Calculated properties

r2SCAN run on In2SSi2Te5, atomically thin sheet (remark: doubtful: the cell and its end members may not have kept one structure) finished: mixing enthalpy ΔH_mix with respect to InSiTe3 and InSiS3 in the same 2D structure = 13.17 meV/atom